At the MS2 level, a neutral missing Ti atom (VTi) in Ti4Co7Ge6 (space group Im-3m) (cell size N_atoms = 34) shows a density of states within about 0.4 eV of the Fermi energy of 0.556 states/eV per atom.
At the LAK level, BaPd2PAs (space group Cm) shows a density of states within about 0.4 eV of the Fermi energy of 0.315 states/eV per atom.
At the r2SCAN level, neutral C at an interstitial site (C_{i}) in Cu3Au-type PtNi3 (cell size N_atoms = 32) shows a density of states within about 0.4 eV of the Fermi energy of 1.131 states/eV per atom, a near-EF spin polarization of -66.09 %, a total spin moment ms of the cell of 20.6 μB and a largest local magnetic moment (spin contribution) of 0.943 μB.
At the PBEsol level, TaW2N3 (space group P-6m2) shows a density of states within about 0.4 eV of the Fermi energy of 0.457 states/eV per atom.
According to PBEsol, N-site C (C_{N}) (next to 6 Nb) in Nb3VN4 (space group P-6m2) (x_C = 25%) has a density of states within about 0.4 eV of the Fermi energy of 0.368 states/eV per atom.
At the PBE level, a neutral missing Pt atom (VPt) (next to 4 Bi, 1 La and 3 Lu) in LuLaPt2Bi2 (space group R3m) (cell size N_atoms = 24) shows a density of states within about 0.4 eV of the Fermi energy of 0.139 states/eV per atom.
According to r2SCAN, C-site B (BC) (next to 2 Mn and 4 Nb) in NbMnC (space group Pnc2) (1 out of 8) has a density of states within about 0.4 eV of the Fermi energy of 0.512 states/eV per atom, a near-EF spin polarization of 4.76 %, a total spin moment ms of the cell of 16.18 μB and a largest local magnetic moment (spin contribution) of 2.490 μB.
At the r2SCAN level, Zr-site Na (NaZr) in HfZr (space group P-6m2) (1 out of 18) shows a density of states within about 0.4 eV of the Fermi energy of 0.864 states/eV per atom.